{"compound": "1T-ZrTe2", "space_group": "P-3m1", "method": "r2SCAN+rVV10", "compression modulus [GPa]": 27}
{"compound": "Al3Pt4Ir4Sc7CsTe2", "space_group": "Pmmm, orthorhombic", "method": "DFT (r2SCAN)", "calculated energy gap [eV]": 0.00}